According to r2SCAN meta-GGA, Th2N2BrCl in P21/m, No. 11 (remark: doubtful) has a hole mass (harmonic mean over directions) of 1.153 m_e.

At the r2SCAN meta-GGA level, strontium nickel molybdate in I4/m, No. 87 (remark: doubtful) shows a hole mass (harmonic mean over directions) of 0.711 m_e.